According to HSE06, the (100) face of ScNiAlN (P4/nmm) (6.6 Å thin film) (remark: doubtful: it includes the strain energy of another functional's geometry) has a surface energy of 1.58 J/m^2.
At the PBEsol level, the (100) face of MgLa2 (Cmcm) (7.6 Å thin film) shows a surface energy of 0.89 J/m^2.
At the vdW-DF2 level, the (100) face of Y2IrNiAl (Imm2) (6.2 Å thin film) (remark: doubtful: it includes the strain energy of another functional's geometry) shows a surface energy of 1.16 J/m^2.
According to PBEsol, the (110) face of Y3AgZn2 (P4/mmm) (10.0 Å thin film) has a surface energy of 1.17 J/m^2.
At the MEAM (force field) level, the (100) face of Co3Pt (I4/mmm) (7.2 Å thin film) shows a surface energy of 2.27 J/m^2.
At the LDA (VWN) level, the (10-10) face of Ta2Nb (P-3m1) (16.1 Å thin film) (remark: doubtful: it includes the strain energy of another functional's geometry) shows a surface energy of 3.01 J/m^2.
According to r2SCAN, the (110) face of SrYAgSSe2 (Cmcm) (11.8 Å thin film) has a surface energy of 0.70 J/m^2.
At the PBEsol level, the (100) face of BaUTe4 (C2/m) (12.3 Å thin film) shows a surface energy of 0.43 J/m^2.
At the r²SCAN+SOC level, the (100) face of Nb2PdSi2 (P4/mbm) (12.8 Å thin film) (remark: doubtful: it includes the strain energy of another functional's geometry) shows a surface energy of 2.46 J/m^2.
According to HSE06, the (010) face of Ba2AuCu (Amm2) (9.1 Å thin film) (remark: doubtful: it includes the strain energy of another functional's geometry) has a surface energy of 0.50 J/m^2.
At the HISS level, the (100) face of Zr3TaN2 (Cmcm) (11.4 Å thin film) (remark: doubtful: it includes the strain energy of another functional's geometry) shows a surface energy of 2.51 J/m^2.
At the PET-OMat-S (machine-learned potential) level, the (11-20) face of In5N3P2 (R3m) (5.6 Å thin film) shows a surface energy of 0.69 J/m^2.
At the PET-OMAD-S (machine-learned potential) level, the (10-10) surface of Nb3CN2 (P-62m) (17.8 Å film) shows a surface energy of 2.72 J/m^2.
At the BEEF-vdW level, the (0001) surface of Ag8Cu (P-31m) (13.9 Å film) (remark: doubtful: it includes the strain energy of another functional's geometry) shows a surface energy of 0.77 J/m^2.
According to HSE06, the (110) surface of Mg2CdN2 (I4/mmm) (6.6 Å film) (remark: doubtful: it includes the strain energy of another functional's geometry) has a surface energy of 0.52 J/m^2.
At the MACE-MPA-0 (machine-learned potential) level, the (10-10) face of Co3AuSn2 (P-3m1) (14.9 Å thin film) shows a surface energy of 1.21 J/m^2.
According to PBEsol, the (110) face of MgHgSe2 (I-42d) (8.5 Å thin film) has a surface energy of 0.32 J/m^2.
At the HSE06 level, the (110) face of Al2GeS (I-42d) (3.9 Å thin film) (remark: doubtful: it includes the strain energy of another functional's geometry) shows a surface energy of 0.54 J/m^2.
At the r2SCAN level, the (110) face of L21 Rh2NiSn (4.3 Å thin film) (remark: doubtful: it includes the strain energy of another functional's geometry) shows a surface energy of 1.49 J/m^2.
At the BEEF-vdW level, the (10-10) surface of TaV2 (P63/mmc) (4.4 Å film) (remark: doubtful: it includes the strain energy of another functional's geometry) shows a surface energy of 2.92 J/m^2.
According to PBEsol, the (100) face of ScSeS (P-1) (11.2 Å thin film) has a surface energy of 0.62 J/m^2.
At the WC level, the (100) face of RbNaS (P4/nmm) (11.6 Å thin film) (remark: doubtful: it includes the strain energy of another functional's geometry) shows a surface energy of 0.37 J/m^2.
At the r2SCAN level, the (100) face of Hf2TiNbN4 (I-4m2) (11.0 Å thin film) shows a surface energy of 1.48 J/m^2.
According to MS-PBEl, the (010) face of Hf2ZrTiN2 (Amm2) (11.2 Å thin film) (remark: doubtful: it includes the strain energy of another functional's geometry) has a surface energy of 2.29 J/m^2.